Calculated properties

1. LaIr₂Ge₂ in No. 129, crystal structure from r2SCAN: DFT-PBEsol ρλ along the a axis at constant λ 12.0 ×10⁻¹⁶ Ω m², (ρ₀λ)_c, constant mean free path 45.3 ×10⁻¹⁶ Ω m², resistivity scaling figure of merit ρλ (constant-λ approximation, from orientation-averaged σ) 15.8 ×10⁻¹⁶ Ω m²
2. L10 VRh, crystal structure from r2SCAN: DFT-PBEsol (remark: the lattice has imaginary phonons at 295 K in one or more functionals) ρλ along the a axis at constant λ 4.90 ×10⁻¹⁶ Ω m², (ρ₀λ)_c, constant mean free path 5.67 ×10⁻¹⁶ Ω m², resistivity scaling figure of merit ρλ (constant-λ approximation, from orientation-averaged σ) 5.13 ×10⁻¹⁶ Ω m²
3. La4Pb3 in I-43d, r2SCAN structure: LAK (remark: its Fermi surface is small, so slight doping could change this greatly; it has a gap, or nearly one, in some functional, so may be no metal) resistivity–mean free path product, constant-λ approximation 547 ×10⁻¹⁶ Ω m²
4. L12 Al3Zr in Pm-3m, r2SCAN structure: r2SCAN + SOC resistivity–mean free path product, constant-λ approximation 9.75 ×10⁻¹⁶ Ω m²
5. Cs₂In₃ in No. 139, crystal structure from r2SCAN: r2SCAN + SOC (remark: its Fermi surface is small, so slight doping could change this greatly; it has a gap, or nearly one, in some functional, so may be no metal) ρλ along the a axis at constant λ 724 ×10⁻¹⁶ Ω m², (ρ₀λ)_c, constant mean free path 6090 ×10⁻¹⁶ Ω m², resistivity scaling figure of merit ρλ (constant-λ approximation, from orientation-averaged σ) 1030 ×10⁻¹⁶ Ω m²
6. h-zirconium ruthenium phosphide in No. 189, crystal structure from r2SCAN: DFT-HSE06 ρλ along the a axis at constant λ 28.1 ×10⁻¹⁶ Ω m², (ρ₀λ)_c, constant mean free path 11.1 ×10⁻¹⁶ Ω m², resistivity scaling figure of merit ρλ (constant-λ approximation, from orientation-averaged σ) 18.6 ×10⁻¹⁶ Ω m²
7. D019 Al3Y in P63/mmc: TASK (remark: not checked against measurements) ρλ along the a axis at constant λ 25.6 ×10⁻¹⁶ Ω m², (ρ₀λ)_c, constant mean free path 10.9 ×10⁻¹⁶ Ω m², direction-averaged ρ₀λ product (constant mean free path approximation) 17.7 ×10⁻¹⁶ Ω m²
8. Sc2Ni2In in P4/mbm, r2SCAN structure: DFT-HSE06 ρλ along the a axis at constant λ 37.0 ×10⁻¹⁶ Ω m², (ρ₀λ)_c, constant mean free path 11.7 ×10⁻¹⁶ Ω m², resistivity scaling figure of merit ρλ (constant-λ approximation, from orientation-averaged σ) 21.5 ×10⁻¹⁶ Ω m²
9. eta-AuSn4 in Ccce, r2SCAN structure, axes c < a < b: r2SCAN + SOC ρλ along the a axis at constant λ 14.1 ×10⁻¹⁶ Ω m², (ρ₀λ)_b, constant mean free path 16.2 ×10⁻¹⁶ Ω m², (ρ₀λ)_c, constant mean free path 16.6 ×10⁻¹⁶ Ω m², resistivity scaling figure of merit ρλ (constant-λ approximation, from orientation-averaged σ) 15.5 ×10⁻¹⁶ Ω m²
10. Au2Be in I4/mmm: r2SCAN + SOC (remark: not checked against measurements) ρλ along the a axis at constant λ 9.03 ×10⁻¹⁶ Ω m², (ρ₀λ)_c, constant mean free path 9.29 ×10⁻¹⁶ Ω m², direction-averaged ρ₀λ product (constant mean free path approximation) 9.12 ×10⁻¹⁶ Ω m²
11. NaCl-type lutetium monotelluride, crystal structure from r2SCAN: DFT-HSE06 (remark: without dispersion, so weakly bound layers or chains may lie too far apart; the lattice has imaginary phonons at 295 K in one or more functionals) resistivity–mean free path product, constant-λ approximation 11.4 ×10⁻¹⁶ Ω m²
12. ScNiC₂ in No. 129, crystal structure from r2SCAN: LAK ρλ along the a axis at constant λ 13.8 ×10⁻¹⁶ Ω m², (ρ₀λ)_c, constant mean free path 13.4 ×10⁻¹⁶ Ω m², resistivity scaling figure of merit ρλ (constant-λ approximation, from orientation-averaged σ) 13.6 ×10⁻¹⁶ Ω m²